First-principles data

r2SCAN on r2SCAN+rVV10 geometries predicts that a surface Pd atom (bonded to 9 Pd, and to N of the adsorbate; 0.2 Å above the adsorbate-free surface's top heavy atom) beside intact adsorbed SiMe3(NMe2) on clean Pd(111) (θ = 0.95 nm⁻²) has a Bader effective charge of palladium in the ground state of 0.10 e and a Bader charge on Pd in the core-hole state, including the charge of the hole of 0.25 e.
DFT (r2SCAN) gives the V_Si-P_Si complex in 4H-carborundum (4H polytype, charge -3, Cs symmetry, local vibrational mode: the 3rd highest of 3 found about its light atoms, mostly of atoms other than the defect's P, in a phonon gap) (remark: the defect has a further local mode, which wasn't calculated) a greater of the fractional contributions to the mode kinetic energy from the 2 C neighbours 1.85 Å away from the P of the defect of 0.51, a fraction of the mode's kinetic energy on a C atom 1.84 Å from the defect's P atom of 0.08, a fraction of the mode's kinetic energy on a C atom 1.85 Å from the defect's P atom (smaller fraction of 2 such atoms) of 0.07 and a kinetic energy distribution (KED) fraction for one carbon atom in the vicinity of the defect of 0.04.
DFT-PBEsol gives Ni substituting for Cu at the (211) twin boundary in θ-CuAl2 (one solute atom per 0.74 nm²) (remark: not checked against measurements) a ΔW_sep per solute atom (Rice-Wang), solute at the most stable site of either fracture surface, negative for embrittlement of 0.04 eV.
rev-vdW-DF2 gives an ordered monolayer of the alcohol C10H5F17O (R-OH → RO* + H*, R = 1H,1H,2H,2H-perfluorodecyl, H* on a surface anion) on clean hexagonal La₂O₃(0001) slab (3.74 molecules/nm², 2 per cell) (remark: this kind of calculation missed its lab check; includes a rearrangement of the surface) a height of the monolayer's topmost atom above that of the uncoated surface, excluding hydrogen atoms of 13.4 Å.
rev-vdW-DF2 predicts that the band of the Si-H stretch of SiH3 bonded to O (the highest in wavenumber of 3 such; one mode per cell) at the reacting site before the step O-SiH3* + H2O → O-SiH2(OH)* + H2 (earlier: SiH3(NiPr2) binds at O-H and loses NiPr2 as HNiPr2) on a-InGaZnO₄ (6.9 OH/nm²) (1.2 nm² per periodic cell) (remark: not checked against measurements; one small patch, and a learned potential made the glass) has an IR intensity per cell from the dynamic dipole normal to the surface of 35 km/mol.
r2SCAN ΔSCF on HSE06 geometries predicts that a Si atom (bonded to 4 O at 1.59 to 1.77 Å; 2.9 Å from the defect's centre; 1.5 Å into the amorphous SiO2 from the Si/SiO2 interface at the channel's lower face) at an O vacancy (charge +2; 2.3 Å into the amorphous SiO2 from the SiO2/Hf0.5Zr0.5O2 interface nearest the channel's lower face) in a stack of (001) silicon with Hf₀.₅Zr₀.₅O₂ over an interlayer of SiO₂ (remark: atoms' shifts narrowly missed their lab check; one small model of the interface; includes a wider rearrangement of the stack; atoms move off their sites; the frozen core made Si's shifts 12% too large in test molecules) has a Si 2p core-level shift (CLS) referenced to the same atom in the defect-free cell of 0.58 eV.
HSE06 ΔSCF gives an O atom (bonded to 4 Hf at 2.08 to 2.42 Å; 2.1 Å from the defect's centre; 5.3 Å into the monoclinic HfO2 from the interface) at an O vacancy (charge +2; 5.9 Å into the monoclinic HfO2 from the interface) in a stack of amorphous SiO₂ with a monoclinic HfO₂(001) overlayer (remark: atoms' shifts narrowly missed their lab check; one small model of the interface) an O 1s XPS peak shift on the binding-energy scale, measured from the mean position inside the defect-free monoclinic-phase HfO₂ of 1.24 eV.
HISS gives the Te_Si-Ge_Si complex in elemental silicon (Si) (μ_tot(q = +1) = 1 μB, μ_tot(q = 0) = 0 μB) (remark: depends on the cell's size; such barriers missed their lab check, and real ones can be far lower) a Marcus-theory energy barrier to electron capture, initial charge +1 of 0.18 eV.
r2SCAN+rVV10//rev-vdW-DF2 predicts that CH₃CH(CH₃)OH* dissociation to CH₃C(CH₃)OH* + H* on (CH₃)₃CN/Mo(110) with 2.9 (CH₃)₃CN species/nm² (slab cell with a surface area of 1.75 nm²) (remark: the same calculation in rev-vdW-DF2 missed its lab check on clean surfaces' barriers; the clean surface's cell may differ in width) has a coverage-induced shift of the transition-state energy from its clean-surface value, both relative to the gas phase of 0.99 eV.
r2SCAN with a full core hole gives an O atom (neighbours In at 2.09 Å (which has 6 O), In at 2.16 Å (5 O), In at 2.19 Å (5 O), In at 2.26 Å (6 O)) in amorphous form of In₂O₃ (non-defective cell, melt-quench realization 7, spectrum broadened by 1 eV, photon energies calibrated using the experimental ZnO peak) (remark: not checked against measurements; a learned potential made the glass) an oxygen K-edge photoabsorption cross section at peak 1 of 2 of 1.15 Mb and a peak absorption cross section at the oxygen K edge (2nd peak out of 2) of 0.79 Mb.
HSE06 + transition-state theory with a kT/h prefactor gives a Ge•(Si₂Ge) dangling bond near the relaxed Si₀.₅Ge₀.₅(001)/SiO₂ boundary (0.5 Å into the Si0.5Ge0.5 from interface 2, total charge 0, reaction: Ge-H + H2O → Ge-OH + H2) (remark: one path at one site in one model; not checked against measurements) a log10(k_forward [s⁻¹]), ZPE included, at 125 °C of -13.6 and a log10(k_forward [s⁻¹]), ZPE included, at 400 °C of -2.6.
DD-PBE0 on HSE06 geometries predicts that Ptᵢ in gallium(III) nitride (GaN) (charge +1, spin 1/2, about C1 symmetry, nucleus: Ga with 4 N at 1.89 to 2.10 Å and 1 Pt at 2.45 Å, 2.45 Å from the atom with the most spin) has an integrated spin magnetization in the atom's Voronoi volume of 0.001 electrons.
RPBE//rev-vdW-DF2 gives surface AlH(CH₃)₂ splitting into AlH(CH₃) and CH₃, all adsorbed, on Al/Ir-terminated IrAl(110) precovered with 7.8 CH₃ per nm² (slab cell with a surface area of 1.02 nm²) (remark: the saddle has no imaginary mode on a rigid slab; the surface itself rearranges; the layer rearranges into a higher form than its reference, and a lower one may exist; the clean surface was searched harder than the layer; it binds differently on the clean surface) a coverage-induced shift of the transition-state energy from its clean-surface value, both relative to the gas phase of 4.41 eV.
CCSD(T)//ωB97X-D3(BJ) gives the gas-phase dissociative ionization e⁻ + GaF3(OMe2) → GaF2(OMe2)⁺ + F + 2 e⁻ (remark: not checked against measurements) a 0 K thermochemical threshold energy of 12.69 eV.
LC-ωPBE-D3(BJ)/SMD//B3LYP-D4 gives wet-chemical oxidation of the Si-Si bond in the silicon model cluster SiH₃-SiH₃ by aqueous H₂O₂ (reactants plus 4 explicit H2O, etchant conc. 1 M, multistep oxidative route) (remark: this method missed its lab check) a largest free energy barrier at 25 °C measured from the reactants or any preceding minimum of 145.2 kJ/mol and a log10 of the per-bond transition state theory rate in s⁻¹ at 25 °C in 1 M etchant of -12.6.
PBE0-D3(BJ)//ωB97X-D3(BJ) gives the gas-phase oxidative addition Cu(hfac) + CH3CH2I → Cu(C2H5)(hfac)I (hfac: hexafluoroacetylacetonate) (remark: the same calculation in ωB97M-V missed its lab check on transition metals' reaction enthalpies; a species has a lower, rearranged form) an enthalpy change of the reaction at 298 K of -60.4 kJ/mol.
DFT (r2SCAN) predicts that Cᵢ in trimolybdenum silicide (Mo₃Si) (Pm-3n) (CH₄/H₂ atmosphere at 1 bar per gas, in the absence of compound formation) (remark: not checked against measurements) has a log10 of the equilibrium concentration of dissolved C in atoms per host atom at 100 °C of -55.5, a log10 of the equilibrium concentration of dissolved C in atoms per host atom at 400 °C of -28.1 and a log10 of the equilibrium concentration of dissolved C in atoms per host atom at 800 °C of -15.2.
DFT (r2SCAN) predicts that sodium diffusing by the vacancy mechanism in Ru-Ti compound RuTi (Pm-3m) (on the Ti sublattice, in a pair with one Ti vacancy) has a net Bader charge of the Na atom in the transition state of 0.73 e, a magnetic moment of Na at the transition state of 0 Bohr magnetons, a relaxation volume ΔV_rel at the transition state of 1.6 Å³, a d_min(Na-Ru) at the TS of 2.71 Å and a d_min(Na-Ti) at the TS of 3.02 Å.
harmonic transition-state theory on RPBE//rev-vdW-DF2 predicts that cyclo[C(CH₂CH)CHCHCHCH](ads) + O(ads) → cyclo[C(CH₂C)CHCHCHCH](ads) + OH(ads) on Ir(100) (remark: a lower minimum lies just before the saddle) has a log10(k_f/s⁻¹) at 200 °C, per site at unit coverages of 8.2, a log10(k_f/s⁻¹) at 300 °C, per site at unit coverages of 9.0 and a log10(k_f/s⁻¹) at 400 °C, per site at unit coverages of 9.6.
LAK on r2SCAN geometries predicts that a Zn atom (bonded to 4 O; 2.87 Å from the defect) at interstitial H (charge -1; as H on metal; nearest metals Zn at 1.6 Å, Zn at 1.7 Å, Zn at 2.9 Å, Zn at 3.2 Å and Zn at 3.2 Å) in amorphous In-Zn oxide (In:Zn = 1:5) (remark: such values missed their lab check; a learned potential made the glass; usually not the lowest form at this charge; includes a lasting rearrangement of the glass) has a nuclear quadrupole coupling constant C_Q of ⁶⁷Zn of 8.6 MHz.
ωB97M-V/C-PCM//B3LYP-D4 predicts that the cleavage of the Ti–O bond by aqueous HF₂⁻ in the Ti(OH)₃-OTi(OH)₃ cluster model of TiO₂ (no added explicit waters, c(etchant) = 1 mol dm⁻³, path starting with coordination of the new group to the metal) (remark: this method missed its lab check; the change with temperature is unreliable; the metal has fewer neighbors than in many solids, so may react far more easily than its film; the metal may hold too few waters; with so few waters the barrier may be far off; ωB97M-V's barriers on metals are below measured ones; forms with a further bridge, which can be much lower, were left out) has a log10 of the per-bond transition state theory rate in s⁻¹ at 80 °C in 1 M etchant of 5.0.
HISS gives Ta_Hf in hafnium zirconate (HfZrO₄) (Pc) (μ_tot(q = -1) = 2 μB, μ_tot(q = -2) = 1 μB) (remark: one charge is never the lowest (negative U); the carrier changes its orbital on the way; the host also self-traps holes; from an extrapolated curve; such barriers missed their lab check, and real ones can be far lower) a ΔE_b for h⁺ capture (Marcus), initial charge state -2 of 2.27 eV.
r2SCAN on HSE06 geometries predicts that Al on Sn's site next to Ga on Sn's site in rutile SnO2 (P42/mnm) (charge -1, spin 1/2, about Cs symmetry, nucleus: Sn with 6 O at 2.06 to 2.09 Å, 4.75 Å from the atom with the most spin) (remark: the isotropic part lacks core polarization) has a ¹¹⁹Sn isotropic hyperfine parameter of 22.2 MHz and an A_dip(¹¹⁹Sn) (A∥ = A_iso + 2A_dip) of 0.56 MHz.
one-shot HSE06 on r2SCAN+rVV10 orbitals and geometries predicts that a free-standing α-Al₂O₃(0001) thin film (corundum, R-3c, 7 cation layers) (1 substitutional Ga on Al sites per 78 Å² cell, first cation layer, no adsorbates, 2×2 in-plane supercell, hkl relative to a 4.8 Å × 4.8 Å × 13.0 Å cell) (remark: not checked against measurements; the k-mesh can miss a band edge) has an ionisation potential of the dopant-side surface of 7.44 eV, an ionisation energy of the far face of 7.47 eV, a depth of the conduction band minimum below the vacuum level of the face near the dopants of 1.34 eV, an E_EA at the face opposite the dopant side of 1.37 eV and a calculated band-gap energy (counting any surface states) of 6.1 eV.
DLPNO-CCSD(T)/CBS//B3LYP-D4 plus ωB97M-V/SMD solvation gives the aqueous reaction of HF with SiF₃–N(SiH₃)₂ (a molecular model of silicon nitride) to cleave the Si–N linkage (no further explicit solvent waters, etchant at 1 M, associative pathway) (remark: this method missed its lab check; ωB97M-V's Si-N barriers are far below those from measured etch rates) a largest free energy barrier at 25 °C measured from the reactants or any preceding minimum of 107.8 kJ/mol and a log10 of the per-bond transition state theory rate in s⁻¹ at 25 °C in 1 M etchant of -6.1.
hybrid DFT (HSE06) predicts that C on Ge's site next to N on Ge's site in diamond-cubic Ge (Fd-3m) (at the measured lattice, charge 0, spin 1/2, about C3v symmetry, nucleus: Ge with 4 Ge at 2.44 to 2.50 Å, 3.88 Å from the atom with the most spin, mean of 6 alike) has an integrated spin magnetization in the atom's Voronoi volume of 0.008 electrons, a spin-up minus spin-down s occupation in the atom's PAW sphere of 0.001 electrons and a p contribution to the site's PAW-sphere spin magnetisation of 0.005 electrons.
r2SCAN+rVV10 gives an isolated Ta adatom on strained Au(111) (in-plane ε_xx = ε_yy = −1.5%) (remark: the adatom is metastable, as it's lower once it enters or rearranges the surface) an energy change upon incorporation by exchange with a surface atom of -3.035 eV.
RPBE gives the Σ3 (111)[1-10] symmetric tilt grain boundary in fluorite CoSi2 (0 K tensile test along the boundary normal without Poisson contraction, 30-site bicrystal, smallest width 3.8 Å, boundary separation 15 Å, cutoff energy 450 eV, strain referenced to the pristine bicrystal length, tensile positive) (remark: a lower structure of the boundary may exist; the cell has a further fault beside this boundary; not fully relaxed) a normal component of stress at 15.75% extension of 15.5 GPa, a normal component of stress at 16.5% extension of 15.8 GPa and a normal component of stress at 18% extension of 16.7 GPa.
r2SCAN ΔSCF on HSE06+D3(BJ) geometries predicts that an O atom (bonded to 2 Hf at 1.93 to 1.98 Å with an angle of 109°; 3.0 Å from the defect's centre; 1.2 Å into the amorphous HfO2 from the interface) at an O dangling bond (backed by one Hf) with Cl in place of the O (charge 0; 1.2 Å into the amorphous HfO2 from the interface) in a stack of a-HfO₂/1L-WSe₂ heterostructure (remark: atoms' shifts narrowly missed their lab check; one small model of the interface) has an O 1s core-level shift (CLS) referenced to the same atom in the defect-free cell of -0.25 eV.
DFT-PBEsol gives Co_Ni at the (101) twin boundary of MnP-type NiSi (Γ = 1/1.01 atoms/nm²) (remark: not checked against measurements; the fracture surfaces are metastable) a ΔW_sep per solute atom (Rice-Wang), solute at the most stable site of either fracture surface, negative for embrittlement of -0.04 eV.
DD-r2SCAN predicts that Mg on Si's site next to P on Si's site in α-quartz SiO2 (P3221) (net spin 1 μB at charge +2 and 0 μB at charge +1) (remark: it has rearranged away from the named sites) has a ΔQ (+2/+1) of 3.65 amu^½ Å and a largest atomic displacement between the +2 and +1 charge states of 0.48 Å.
r2SCAN+rVV10 gives a suspended 8-cation-layer-thick TiO₂ membrane cut parallel to the (100) plane of anatase (I41/amd) (2×1, N-substituted faces, 2 × (2 N in place of 3 O) on each side per 72 Å² cell) (remark: not checked against measurements) a surface stress component parallel to the 7.55 Å lattice vector (positive = tensile) of 3.65 N/m, an in-plane surface stress normal to the 7.55 Å lattice vector (positive = tensile) of 0.32 N/m and an absolute value of the shear surface stress τ_xy with x parallel to the 7.55 Å lattice vector of 0.00 N/m.